r²SCAN+SOC predicts that hexagonal In$_{3}$Ag$_{4}$Au [P$\bar{6}$m2, #187] (remark: doubtful) has a density of states N(E) averaged over approximately E$_{F}$ ± 0.2 eV of 0.345 states/eV per atom.

PBEsol predicts that cubic RhIrMnHf [F$\bar{4}$3m, #216] has a density of states N(E) averaged over approximately E$_{F}$ ± 0.2 eV of 0.330 states/eV per atom, a ⟨v$_{F}$⟩ of 3.995 10⁵ m/s, a near-E$_{F}$ spin polarization of -42.42 %, a Voigt–Reuss–Hill shear modulus of 66.65 GPa, an isotropic Young's modulus in the Voigt–Reuss–Hill (VRH) scheme of 180.8 GPa and a single-crystal elastic constant C11 of 251.4 GPa.

r²SCAN-L predicts that tetragonal HgNiYGe$_{2}$ [I$\bar{4}$m2, #119] (+0.75% biaxial strain in the (001) plane) has a density of states N(E) averaged over approximately E$_{F}$ ± 0.2 eV of 0.267 states/eV per atom, a strain energy per atom of 0.904 meV atom⁻¹ and a mean in-plane normal stress in the tension-positive convention of 0.934 GPa.

r2SCAN predicts that cubic NbO [Pm$\bar{3}$m, #221] (+2% biaxial strain in the (110) plane) has a density of states N(E) averaged over approximately E$_{F}$ ± 0.2 eV of 0.355 states/eV per atom, a strain energy per atom of 14.83 meV atom⁻¹ and a mean in-plane normal stress in the tension-positive convention of 9.254 GPa.

HSE06 gives rhombohedral Cu$_{4}$CaAs$_{2}$ [R$\bar{3}$m, #166] a density of states N(E) averaged over approximately E$_{F}$ ± 0.2 eV of 0.116 states/eV per atom.

SCAN predicts that tetragonal GaRuSc$_{2}$ [P4/mmm, #123] (at 1.5 GPa) has a density of states N(E) averaged over approximately E$_{F}$ ± 0.2 eV of 0.387 states/eV per atom and a ⟨v$_{F}$⟩ of 5.434 10⁵ m/s.

HSE06 gives rhombohedral PtTa$_{4}$ [R$\bar{3}$m, #166] a density of states N(E) averaged over approximately E$_{F}$ ± 0.2 eV of 0.789 states/eV per atom.

SCAN gives HfNiBi [F-43m] (-1.5% biaxial strain in the (110) plane) a density of states N(E) averaged over approximately E$_{F}$ ± 0.2 eV of 0.556 states/eV per atom and a ⟨v$_{F}$⟩ of 5.031 10⁵ m/s.